Relaxed structures from a DFT study of these cases:
- C on Ga's site with added H near the interface of Al2O3 on GaN(0001)
- C on Ga's site near the interface of Al2O3 on GaN(0001)

They can include metastable forms and reference structures, such as a clean host or a free molecule. Learned potentials proposed many of the starting structures, and made any amorphous part.

A periodic cell (Al52CGa74H5N75O79, charge +2), relaxed in r2SCAN:
286
Lattice="11.4785 0 0 -0.4415 11.47 0 -0.3313 -0.3754 23.6772" pbc="T T T"
N 7.853 5.496 0.044
N 0.791 10.09 0.042
N 8.737 2.458 0.118
N 2.523 4.011 0.085
N 10.947 4.787 0.131
N 6.534 0.177 0.235
N 0.333 1.694 0.194
N 4.742 6.264 0.17
N 6.955 8.555 0.154
N 3.898 9.366 0.188
N 1.678 7.065 0.26
N 10.037 7.833 0.308
N 9.147 10.89 0.292
Ga 5.155 1.487 0.673
Ga 2.155 2.199 0.699
Ga 7.351 3.739 0.676
Ga 2.542 10.632 0.738
Ga 10.47 3.012 0.771
Ga 4.308 4.471 0.755
Ga 1.218 5.245 0.799
Ga 9.568 6.002 0.803
Ga 6.549 6.752 0.77
Ga 3.479 7.576 0.815
Ga 0.337 8.361 0.833
Ga 5.663 9.833 0.819
Ga 10.96 11.344 0.789
Ga 8.294 0.736 0.852
Ga 8.674 9.088 0.885
N 5.184 1.457 2.67
N 2.11 2.217 2.677
N 10.499 2.986 2.729
N 7.393 3.742 2.684
N 4.305 4.503 2.723
N 1.224 5.272 2.747
N 6.529 6.799 2.737
N 2.544 10.64 2.708
N 10.949 11.394 2.738
N 8.284 0.707 2.784
N 9.607 6.022 2.758
N 3.44 7.576 2.757
N 0.353 8.343 2.776
N 8.717 9.106 2.812
N 5.647 9.869 2.763
Ga 3.431 0.955 3.336
Ga 5.638 3.229 3.334
Ga 6.504 0.2 3.362
Ga 0.352 1.715 3.352
Ga 8.723 2.5 3.369
Ga 2.547 3.989 3.356
Ga 10.938 4.761 3.382
Ga 7.836 5.511 3.36
Ga 4.764 6.285 3.353
Ga 1.678 7.051 3.371
Ga 10.048 7.813 3.365
Ga 6.951 8.581 3.398
Ga 3.87 9.373 3.358
Ga 0.797 10.136 3.374
Ga 9.176 10.9 3.385
N 6.516 0.204 5.322
N 3.423 0.964 5.309
N 0.349 1.72 5.324
N 8.74 2.494 5.337
N 5.642 3.248 5.307
N 2.539 4.006 5.33
N 7.849 5.538 5.325
N 4.763 6.309 5.319
N 1.675 7.053 5.331
N 10.052 7.823 5.326
N 3.871 9.38 5.324
N 0.789 10.141 5.327
N 9.184 10.903 5.346
N 10.94 4.769 5.353
N 6.966 8.606 5.353
Ga 5.186 1.471 5.946
Ga 4.314 4.522 5.928
Ga 3.443 7.591 5.924
Ga 0.346 8.345 5.88
Ga 8.744 9.115 5.948
Ga 2.553 10.656 5.947
Ga 11.389 -0.056 5.962
Ga 8.286 0.705 5.95
Ga 2.105 2.227 5.974
Ga 10.506 2.982 5.978
Ga 7.405 3.76 5.953
Ga 1.223 5.276 5.967
Ga 9.609 6.043 5.953
Ga 6.531 6.816 5.95
Ga 5.641 9.892 5.95
N 0.356 8.348 7.827
N -0.069 -0.069 7.944
N 8.296 0.697 7.912
N 5.17 1.478 7.904
N 7.417 3.777 7.914
N 4.305 4.548 7.886
N 9.617 6.061 7.94
N 6.539 6.844 7.908
N 3.429 7.611 7.9
N 8.783 9.117 7.926
N 5.647 9.904 7.91
N 2.538 10.658 7.924
N 2.095 2.246 7.954
N 10.522 2.977 7.958
N 1.206 5.301 7.982
Ga 1.667 7.112 8.436
Ga 6.513 0.233 8.545
Ga 8.73 2.48 8.537
Ga 5.633 3.266 8.499
Ga 4.766 6.334 8.493
Ga 10.109 7.836 8.476
Ga 6.994 8.641 8.513
Ga 3.883 9.401 8.524
Ga 0.789 10.094 8.478
Ga 3.416 0.968 8.581
Ga 0.356 1.693 8.628
Ga 2.567 4.025 8.557
Ga 10.894 4.767 8.582
Ga 7.843 5.567 8.563
Ga 9.194 10.916 8.56
N 5.617 3.299 10.43
N 4.729 6.397 10.427
N 6.487 0.284 10.492
N 3.34 0.933 10.544
N 8.732 2.487 10.476
N 2.539 4.115 10.546
N 7.86 5.617 10.533
N 10.52 7.907 10.533
N 7.077 8.692 10.451
N 3.887 9.428 10.467
N 0.73 9.675 10.537
N 9.231 10.924 10.508
N 0.359 1.599 10.635
N 10.866 4.752 10.594
N 1.427 7.338 10.568
C 0.377 8.316 10.646
Ga 1.13 5.392 10.968
Ga 7.394 3.769 11.055
Ga 4.376 4.611 11.062
Ga 6.514 6.922 11.088
Ga 3.452 7.699 11.116
Ga 8.871 9.159 11.095
Ga 5.687 9.958 11.071
Ga 8.272 0.708 11.174
Ga 5.133 1.538 11.159
Ga 2.101 2.269 11.218
Ga 10.467 2.896 11.155
Ga 2.543 10.581 11.217
Ga 9.599 6.032 11.348
Ga -0.52 11.219 11.303
H 8.323 0.607 12.701
O 6.619 7.424 12.847
O 4.779 1.924 12.926
O 7.285 3.376 12.862
O 4.756 4.775 12.914
O 1.203 5.082 12.891
O 3.923 7.567 12.877
O 9.166 8.922 12.882
O 5.365 10.041 12.876
H 2.122 4.788 12.986
O -0.172 10.71 13.049
O 1.827 2.561 13.064
O 10.345 2.964 13.068
O 9.019 6.109 13.128
O 2.565 10.855 13.064
O 0.233 7.782 13.565
Al 8.194 7.696 13.692
Al 5.588 3.28 13.756
Al 5.356 8.449 13.833
Al 8.659 2.877 13.902
Al 0.395 3.507 13.887
Al 4.152 6.135 13.891
Al 4.168 10.921 13.932
Al 10.701 9.178 14.04
Al 1.155 11.214 14.309
Al 0.84 6.422 14.374
Al 2.827 2.428 14.567
O 8.636 1.293 14.732
O -0.356 5.036 14.749
O 2.6 6.076 14.727
Al 9.286 5.694 14.935
O 7 8.658 14.859
O 5.512 0.484 15.021
O 4.147 3.551 15.013
O 4.259 9.446 14.97
O 0.376 0.895 15.066
O 5.148 6.922 15.056
O 9.506 7.546 15.132
O 3.017 0.762 15.197
O 6.661 2.943 15.214
O 8.928 3.983 15.198
O 9.498 10.222 15.19
Al 10.138 0.495 15.348
O 0.762 9.79 15.298
O 1.366 3.174 15.411
Al 7.02 1.144 15.604
O 7.511 5.906 15.748
Al 8.013 9.646 15.951
Al 6.54 7.348 16.161
Al 7.43 4.179 16.33
O 0.797 6.449 16.371
Al 4.494 0.836 16.521
Al 2.542 6.478 16.459
Al -0.138 4.974 16.566
O 7.277 11.092 16.558
Al 0.615 1.954 16.657
Al 4.335 3.928 16.748
Al 4.073 9.161 16.662
O 10.322 1.417 16.837
O 2.585 8.199 16.836
Al 1.008 9.163 16.894
O 9.814 5.788 16.97
Al 9.595 7.567 17.026
O 7.969 8.293 17.114
O 6.147 1.422 17.217
O 3.796 2.343 17.304
O 5.903 4.47 17.395
O 3.211 5.184 17.422
O 5.32 8.05 17.357
O 10.814 8.808 17.424
O 0.002 3.536 17.534
O 3.957 10.748 17.463
O 8.512 3.796 17.783
Al 9.554 2.424 18.042
Al 7.145 0.346 18.09
O 1.495 1.342 18.092
O 1.561 9.847 18.491
Al 9.063 5.325 18.71
O 8.491 1.163 18.773
Al 3.325 2.315 19.014
O 9.673 7.189 18.996
Al 5.06 7.666 19.075
Al 10.27 9.282 19.096
Al 1.524 -0.031 19.217
Al 5.881 4.627 19.225
O 5.897 10.765 19.247
O 1.613 6.625 19.342
O 8.68 10.095 19.345
O -0.636 10.993 19.291
Al 0.301 3.451 19.417
O 2.128 3.654 19.36
Al 2.903 5.31 19.373
O 4.625 5.999 19.415
O 3.727 8.793 19.426
Al 4.079 10.636 19.373
O 10.568 2.167 19.508
O 10.697 4.937 19.481
O 3.385 0.595 19.613
Al 1.921 8.428 19.645
Al 9.86 0.472 19.691
O 4.808 3.254 19.689
O 7.53 5.19 19.71
Al -0.235 6.654 19.841
O 6.492 8.071 19.942
Al 7.111 9.662 19.863
O 0.093 8.482 20.081
O 1.567 -0.294 21.141
O 0.526 3.609 21.327
O 3.01 5.156 21.295
O 3.96 10.607 21.327
O 9.319 0.616 21.419
O 6.724 2.071 21.357
O 5.79 4.768 21.528
O 2.021 8.616 21.467
O 3.393 2.285 21.553
Al 5.237 2.928 21.574
O 8.953 3.847 21.588
O 10.773 6.314 21.577
O 7.236 9.746 21.633
Al 3.153 0.451 21.68
Al 7.594 5.124 21.654
O 8.014 6.912 21.734
O 4.818 7.635 21.744
O 10.02 9.255 21.756
Al 0.461 9.58 21.77
Al 8.343 2.122 21.903
Al 2.226 3.644 21.873
Al 10.596 4.511 21.925
Al 6.622 8.06 21.891
Al 4.461 5.892 21.982
Al 3.647 8.989 22.008
Al 9.616 7.523 22.16
Al 8.753 10.468 22.15
H -0.021 1.303 22.849
H 6.24 -0.224 22.89
H 1.344 6.718 22.917
N 3.088 0.516 23.654
N 5.255 2.868 23.658

A periodic cell (Al52CGa74H5N75O79, charge +1, net moment 1 μB), relaxed in r2SCAN:
286
Lattice="11.4785 0 0 -0.4415 11.47 0 -0.3313 -0.3754 23.6772" pbc="T T T"
N 7.855 5.501 0.041
N 0.792 10.092 0.035
N 8.739 2.462 0.115
N 2.526 4.014 0.073
N 10.949 4.79 0.126
N 6.537 0.179 0.233
N 0.335 1.696 0.189
N 4.744 6.269 0.168
N 6.957 8.559 0.151
N 3.901 9.37 0.186
N 1.682 7.068 0.253
N 10.038 7.837 0.302
N 9.15 10.894 0.287
Ga 5.158 1.49 0.675
Ga 2.157 2.204 0.697
Ga 7.354 3.743 0.68
Ga 2.544 10.635 0.739
Ga 10.473 3.014 0.772
Ga 4.31 4.474 0.752
Ga 1.222 5.247 0.796
Ga 9.571 6.005 0.804
Ga 6.552 6.755 0.772
Ga 3.48 7.579 0.817
Ga 0.339 8.362 0.83
Ga 5.666 9.835 0.824
Ga 10.964 11.346 0.79
Ga 8.297 0.739 0.854
Ga 8.677 9.091 0.887
N 5.189 1.454 2.667
N 2.116 2.213 2.67
N 10.505 2.981 2.724
N 7.399 3.739 2.681
N 4.311 4.499 2.716
N 1.23 5.269 2.739
N 6.534 6.796 2.735
N 2.548 10.635 2.704
N 10.956 11.388 2.734
N 8.29 0.704 2.782
N 9.613 6.019 2.753
N 3.445 7.573 2.754
N 0.358 8.339 2.766
N 8.723 9.102 2.808
N 5.653 9.866 2.763
Ga 3.436 0.95 3.339
Ga 5.644 3.226 3.337
Ga 6.51 0.196 3.368
Ga 0.359 1.71 3.355
Ga 8.73 2.496 3.373
Ga 2.553 3.986 3.358
Ga 10.945 4.758 3.384
Ga 7.843 5.508 3.364
Ga 4.768 6.281 3.358
Ga 1.682 7.048 3.375
Ga 10.057 7.809 3.373
Ga 6.958 8.577 3.405
Ga 3.875 9.368 3.365
Ga 0.802 10.128 3.381
Ga 9.183 10.895 3.391
N 6.525 0.193 5.322
N 3.432 0.953 5.304
N 0.358 1.708 5.319
N 8.749 2.483 5.334
N 5.651 3.237 5.303
N 2.548 3.995 5.321
N 10.95 4.759 5.344
N 7.858 5.528 5.322
N 4.77 6.3 5.317
N 1.682 7.045 5.322
N 10.065 7.813 5.324
N 3.879 9.368 5.322
N 0.797 10.126 5.324
N 9.193 10.892 5.343
N 6.976 8.596 5.352
Ga 5.194 1.46 5.95
Ga 4.32 4.511 5.932
Ga 3.443 7.578 5.938
Ga 0.357 8.331 5.91
Ga -0.078 -0.07 5.971
Ga 8.298 0.693 5.957
Ga 2.113 2.218 5.977
Ga 10.518 2.974 5.981
Ga 7.415 3.75 5.957
Ga 1.233 5.27 5.975
Ga 9.621 6.034 5.963
Ga 6.539 6.805 5.956
Ga 8.758 9.101 5.96
Ga 5.648 9.879 5.958
Ga 2.558 10.644 5.956
N 0.37 8.326 7.843
N -0.056 -0.087 7.936
N 8.309 0.68 7.913
N 5.184 1.462 7.903
N 2.108 2.229 7.948
N 7.427 3.76 7.913
N 4.316 4.529 7.883
N 9.63 6.041 7.931
N 6.551 6.827 7.909
N 3.435 7.591 7.9
N 8.795 9.097 7.923
N 5.658 9.887 7.912
N 2.549 10.642 7.916
N 10.535 2.962 7.951
N 1.223 5.283 7.959
Ga 6.527 0.215 8.548
Ga 8.747 2.465 8.538
Ga 5.643 3.251 8.503
Ga 4.774 6.318 8.492
Ga 1.669 7.087 8.507
Ga 10.129 7.814 8.525
Ga 7.011 8.625 8.517
Ga 3.886 9.381 8.526
Ga 0.801 10.069 8.525
Ga 3.426 0.947 8.579
Ga 0.366 1.672 8.625
Ga 2.569 4.014 8.562
Ga 10.923 4.757 8.588
Ga 7.863 5.55 8.564
Ga 9.212 10.893 8.563
N 5.634 3.278 10.431
N 4.744 6.37 10.424
N 6.506 0.261 10.495
N 3.361 0.913 10.54
N 8.747 2.466 10.475
N 2.561 4.078 10.538
N 7.875 5.596 10.536
N 1.469 7.285 10.548
N 10.469 7.872 10.524
N 7.09 8.673 10.457
N 3.891 9.405 10.47
N 0.751 9.719 10.517
N 9.248 10.898 10.512
N 0.369 1.581 10.627
N 10.894 4.737 10.571
C 0.393 8.306 10.798
Ga 10.488 2.896 11.142
Ga 7.411 3.75 11.053
Ga 4.377 4.584 11.068
Ga 1.174 5.339 11.09
Ga 6.522 6.899 11.08
Ga 3.443 7.66 11.093
Ga 8.904 9.122 11.092
Ga 5.691 9.934 11.064
Ga 8.297 0.682 11.173
Ga 5.147 1.518 11.153
Ga 2.116 2.252 11.205
Ga 2.529 10.565 11.205
Ga 9.632 6.044 11.308
Ga -0.487 11.19 11.296
H 8.349 0.594 12.703
H 0.502 7.975 12.657
O 6.611 7.421 12.84
O 4.804 1.896 12.928
O 7.309 3.351 12.863
O 4.828 4.768 12.902
O 1.064 5.129 12.915
O 3.902 7.536 12.871
O 9.161 8.948 12.916
O 5.356 10.025 12.873
O 1.821 2.503 13.037
O 10.372 2.977 13.062
O 9.05 6.151 13.127
O -0.198 10.682 13.083
O 2.552 10.834 13.073
O 0.256 7.798 13.594
Al 5.599 3.275 13.739
Al 8.174 7.705 13.676
Al 0.465 3.608 13.786
Al 5.321 8.424 13.813
Al 8.71 2.888 13.876
Al 4.129 6.083 13.871
Al 4.169 10.925 13.917
Al 10.589 9.252 14.146
Al 0.882 6.281 14.31
Al 1.142 11.204 14.315
Al 2.809 2.438 14.532
O 8.623 1.323 14.745
O -0.393 5.049 14.808
O 2.609 6.09 14.755
Al 9.302 5.711 14.915
O 6.989 8.661 14.856
O 5.508 0.478 15.028
O 4.127 3.565 14.99
O 5.137 6.902 15.036
O 4.245 9.443 14.961
O 0.379 0.851 15.127
O 9.58 7.609 15.129
O 3.01 0.772 15.198
O 6.619 2.966 15.231
O 8.896 4.007 15.177
O 9.448 10.271 15.243
O 0.713 9.751 15.296
Al 10.124 0.543 15.372
O 1.351 3.179 15.364
Al 6.999 1.179 15.604
O 7.534 5.949 15.721
Al 7.958 9.668 15.966
Al 6.518 7.351 16.137
Al 7.421 4.211 16.301
O 0.785 6.495 16.366
Al 4.47 0.854 16.506
Al 2.528 6.504 16.464
Al 0.618 1.998 16.639
Al -0.149 5.023 16.594
O 7.24 11.115 16.571
Al 4.322 3.948 16.721
Al 4.068 9.179 16.654
O 10.307 1.497 16.834
O 2.582 8.222 16.852
Al 0.995 9.157 16.905
O 9.795 5.827 16.997
Al 9.591 7.602 17.025
O 7.959 8.304 17.109
O 6.12 1.45 17.222
O 3.781 2.369 17.297
O 5.314 8.062 17.345
O 5.891 4.514 17.373
O 3.2 5.203 17.426
O 10.803 8.834 17.448
O 0.051 3.585 17.54
O 3.95 10.764 17.459
O 8.494 3.83 17.775
Al 7.113 0.374 18.094
O 1.476 1.371 18.099
Al 9.513 2.45 18.053
O 1.555 9.866 18.493
Al 9.051 5.356 18.713
O 8.469 1.179 18.776
Al 3.324 2.334 19.007
O 9.666 7.227 19.026
Al 5.059 7.681 19.065
Al 10.254 9.289 19.121
Al 1.513 -0.011 19.212
Al 5.876 4.644 19.204
O 1.609 6.641 19.342
O 8.667 10.118 19.347
O 5.881 10.785 19.253
O -0.646 11.009 19.3
Al 0.3 3.467 19.404
O 2.133 3.668 19.378
Al 2.902 5.326 19.366
O 4.624 6.015 19.412
O 3.727 8.806 19.42
Al 4.064 10.65 19.366
O 10.546 2.195 19.501
O 10.686 4.959 19.481
O 3.379 0.612 19.606
Al 1.922 8.444 19.645
Al 9.849 0.49 19.686
O 4.814 3.269 19.68
O 7.519 5.208 19.709
Al -0.237 6.672 19.848
O 6.488 8.09 19.935
Al 7.099 9.684 19.865
O 0.1 8.501 20.091
O 1.566 -0.281 21.14
O 0.521 3.619 21.319
O 3.008 5.174 21.292
O 3.955 10.619 21.321
O 9.315 0.628 21.416
O 6.726 2.082 21.35
O 3.399 2.296 21.549
O 5.786 4.777 21.533
O 2.028 8.627 21.465
Al 5.239 2.94 21.571
O 8.949 3.859 21.584
O 10.775 6.324 21.581
O 7.229 9.76 21.634
Al 3.152 0.463 21.679
Al 7.588 5.133 21.657
O 8.01 6.921 21.73
O 4.82 7.645 21.74
O 10.011 9.264 21.744
Al 0.465 9.589 21.767
Al 8.341 2.133 21.905
Al 2.226 3.655 21.858
Al 10.594 4.519 21.922
Al 6.621 8.07 21.89
Al 4.46 5.903 21.984
Al 3.651 9.001 22.01
Al 8.75 10.478 22.148
Al 9.612 7.531 22.157
H -0.018 1.304 22.844
H 6.244 -0.223 22.889
H 1.35 6.72 22.91
N 3.09 0.519 23.65
N 5.259 2.871 23.654

A periodic cell (Al52CGa74H5N75O79, charge +1, net moment 1 μB), relaxed in r2SCAN:
286
Lattice="11.4785 0 0 -0.4415 11.47 0 -0.3313 -0.3754 23.6772" pbc="T T T"
N 7.864 5.501 0.039
N 0.796 10.096 0.034
N 8.744 2.462 0.113
N 2.532 4.007 0.085
N 10.957 4.79 0.125
N 6.964 8.557 0.146
N 6.543 0.179 0.228
N 0.341 1.695 0.186
N 4.753 6.268 0.164
N 1.69 7.067 0.244
N 3.909 9.371 0.185
N 10.048 7.836 0.286
N 9.155 10.891 0.285
Ga 5.165 1.49 0.673
Ga 2.163 2.198 0.701
Ga 7.359 3.743 0.675
Ga 2.551 10.634 0.737
Ga 8.302 0.738 0.849
Ga 10.478 3.014 0.767
Ga 4.318 4.475 0.752
Ga 1.229 5.248 0.793
Ga 9.579 6.008 0.797
Ga 6.558 6.755 0.768
Ga 3.489 7.579 0.809
Ga 0.346 8.363 0.821
Ga 5.675 9.835 0.819
Ga 10.967 11.347 0.788
Ga 8.685 9.086 0.878
N 5.194 1.458 2.664
N 2.12 2.215 2.671
N 10.507 2.986 2.72
N 7.4 3.744 2.676
N 4.316 4.504 2.715
N 1.234 5.274 2.734
N 9.615 6.025 2.745
N 6.537 6.8 2.73
N 3.45 7.577 2.747
N 2.553 10.639 2.701
N 10.958 11.393 2.731
N 8.292 0.707 2.777
N 0.362 8.345 2.758
N 8.726 9.105 2.801
N 5.658 9.87 2.757
Ga 3.442 0.953 3.335
Ga 0.361 1.715 3.349
Ga 5.647 3.23 3.334
Ga 6.513 0.199 3.364
Ga 8.731 2.501 3.364
Ga 2.557 3.992 3.351
Ga 10.948 4.765 3.374
Ga 7.845 5.513 3.357
Ga 4.772 6.287 3.353
Ga 1.686 7.054 3.367
Ga 10.061 7.814 3.362
Ga 6.96 8.581 3.398
Ga 3.88 9.372 3.359
Ga 0.806 10.133 3.374
Ga 9.184 10.899 3.383
N 6.523 0.2 5.32
N 3.437 0.961 5.298
N 0.359 1.719 5.313
N 8.745 2.493 5.324
N 5.651 3.244 5.301
N 2.551 4.007 5.313
N 10.95 4.772 5.332
N 7.856 5.538 5.315
N 4.771 6.309 5.312
N 1.683 7.055 5.314
N 10.065 7.823 5.311
N 6.973 8.604 5.346
N 3.882 9.376 5.316
N 0.8 10.136 5.319
N 9.191 10.902 5.337
Ga 8.293 0.704 5.947
Ga 4.323 4.521 5.926
Ga 3.444 7.588 5.932
Ga 0.356 8.339 5.899
Ga 8.755 9.107 5.945
Ga 2.564 10.652 5.948
Ga -0.078 -0.061 5.959
Ga 5.196 1.469 5.952
Ga 2.12 2.228 5.96
Ga 10.514 2.988 5.96
Ga 7.413 3.761 5.952
Ga 1.233 5.281 5.965
Ga 9.619 6.046 5.95
Ga 6.538 6.814 5.953
Ga 5.648 9.887 5.959
N 0.364 8.339 7.83
N -0.06 -0.069 7.93
N 8.298 0.697 7.905
N 5.182 1.476 7.909
N 2.119 2.242 7.927
N 10.523 2.987 7.926
N 7.423 3.774 7.909
N 4.318 4.543 7.876
N 1.22 5.296 7.948
N 9.623 6.06 7.915
N 6.546 6.839 7.908
N 3.431 7.605 7.892
N 8.788 9.106 7.903
N 5.655 9.898 7.919
N 2.558 10.655 7.908
Ga 8.743 2.481 8.528
Ga 5.641 3.266 8.507
Ga 2.572 4.027 8.545
Ga 4.765 6.333 8.49
Ga 1.665 7.104 8.502
Ga 10.123 7.83 8.52
Ga 7.012 8.636 8.518
Ga 3.883 9.386 8.534
Ga 0.812 10.078 8.495
Ga 9.193 10.899 8.526
Ga 6.521 0.226 8.555
Ga 3.424 0.958 8.582
Ga 0.367 1.715 8.572
Ga 10.913 4.779 8.566
Ga 7.862 5.564 8.56
N 5.632 3.296 10.438
N 4.725 6.388 10.421
N 6.501 0.269 10.513
N 8.746 2.483 10.468
N 2.559 4.093 10.516
N 10.877 4.768 10.548
N 7.876 5.613 10.533
N 1.451 7.308 10.529
N 10.458 7.897 10.511
N 7.099 8.682 10.46
N 3.883 9.405 10.484
N 0.756 9.742 10.501
N 9.231 10.902 10.477
N 3.354 0.922 10.551
N 0.372 1.645 10.56
C 0.377 8.319 10.781
Ga 1.164 5.363 11.031
Ga -0.46 11.246 11.043
Ga 10.485 2.937 11.123
Ga 7.413 3.771 11.056
Ga 4.367 4.604 11.072
Ga 6.508 6.905 11.056
Ga 3.407 7.661 11.115
Ga 8.92 9.128 11.115
Ga 5.692 9.929 11.065
Ga 8.3 0.699 11.159
Ga 5.141 1.537 11.167
Ga 2.117 2.279 11.201
Ga 2.528 10.571 11.222
Ga 9.636 6.087 11.313
H 8.408 0.613 12.691
O 1.076 5.074 12.847
O 6.567 7.384 12.825
O 4.794 1.934 12.939
O 7.32 3.365 12.869
O 4.771 4.774 12.913
O 3.829 7.483 12.9
O 9.141 8.93 12.945
O 5.355 9.962 12.875
O -0.177 11.039 12.939
O 1.826 2.499 13.043
O 10.392 2.98 13.06
O 9.043 6.143 13.141
O 2.559 10.815 13.109
H 11.242 0.316 13.302
O 0.225 7.829 13.586
Al 5.601 3.308 13.739
Al 8.117 7.669 13.658
Al 0.477 3.618 13.805
Al 5.278 8.343 13.814
Al 8.724 2.876 13.879
Al 4.008 6.034 13.934
Al 4.194 10.848 13.921
Al 0.853 6.346 14.058
Al 10.549 8.948 14.285
Al 1.208 11.208 14.386
Al 2.818 2.45 14.54
O 8.629 1.307 14.759
O 2.455 6.096 14.828
O -0.316 5.153 14.854
Al 9.313 5.71 14.937
O 6.955 8.6 14.859
O 5.487 0.455 15.017
O 4.114 3.609 15.003
O 5.084 6.845 15.041
O 4.241 9.395 14.97
O 0.303 0.815 15.09
O 2.974 0.79 15.241
O 6.626 2.954 15.226
O 8.953 3.984 15.184
O 9.546 7.593 15.178
O 9.437 10.193 15.226
O 0.685 9.768 15.304
O 1.332 3.138 15.375
Al 10.058 0.454 15.463
Al 6.988 1.159 15.59
O 7.503 5.906 15.655
Al 7.94 9.598 15.967
Al 6.48 7.286 16.134
Al 7.444 4.19 16.301
Al 4.471 0.832 16.518
Al 0.59 1.949 16.631
Al 2.401 6.459 16.556
O 7.277 11.091 16.555
Al 4.339 3.958 16.74
Al -0.194 5.008 16.654
Al 4.038 9.132 16.662
O 2.538 8.204 16.833
O 10.312 1.363 16.912
O 0.729 6.416 16.93
Al 0.967 9.143 16.919
O 9.7 5.788 16.975
Al 9.571 7.569 17.105
O 7.92 8.248 17.125
O 6.131 1.409 17.207
O 3.809 2.363 17.294
O 5.288 8.02 17.344
O 5.917 4.511 17.381
O 10.754 8.867 17.441
O 3.943 10.734 17.449
O -0.072 3.493 17.523
O 3.237 5.2 17.455
O 8.487 3.784 17.784
Al 7.149 0.359 18.086
O 1.482 1.341 18.069
Al 9.566 2.445 18.059
O 1.548 9.852 18.498
Al 9.048 5.318 18.714
O 8.477 1.185 18.789
Al 3.338 2.327 19.001
O 9.678 7.192 19.01
Al 5.06 7.665 19.071
Al 10.27 9.304 19.131
Al 1.524 -0.018 19.212
Al 5.891 4.634 19.213
O 5.893 10.772 19.233
O 2.127 3.649 19.348
O 8.672 10.111 19.337
O -0.636 11.008 19.332
Al 0.305 3.445 19.41
O 10.707 4.938 19.448
Al 2.924 5.303 19.39
O 4.646 6.001 19.445
O 3.733 8.801 19.419
Al 4.076 10.642 19.357
O 10.56 2.176 19.541
O 1.674 6.628 19.468
O 3.387 0.604 19.592
Al 9.851 0.486 19.694
O 4.817 3.265 19.681
O 7.532 5.193 19.715
Al 1.933 8.431 19.663
Al -0.198 6.647 19.814
O 6.492 8.081 19.933
Al 7.105 9.673 19.858
O 0.104 8.48 20.076
O 1.578 -0.274 21.142
O 0.537 3.618 21.322
O 3.042 5.123 21.305
O 3.971 10.619 21.316
O 9.314 0.618 21.423
O 6.729 2.074 21.353
O 3.406 2.283 21.548
O 5.806 4.765 21.538
O 2.031 8.652 21.476
Al 5.245 2.936 21.575
O 8.961 3.852 21.583
O 10.778 6.307 21.554
O 7.236 9.752 21.627
Al 3.164 0.456 21.681
Al 7.602 5.127 21.66
O 8.019 6.918 21.725
O 4.824 7.642 21.741
O 10.022 9.262 21.732
Al 0.471 9.599 21.769
Al 8.346 2.127 21.901
Al 2.234 3.635 21.878
Al 10.605 4.513 21.924
Al 6.627 8.064 21.886
Al 4.477 5.893 21.976
Al 3.661 9.003 22.01
Al 9.628 7.522 22.137
Al 8.755 10.47 22.147
H -0.011 1.303 22.842
H 6.248 -0.22 22.883
H 1.357 6.719 22.901
N 3.098 0.517 23.651
N 5.263 2.87 23.653
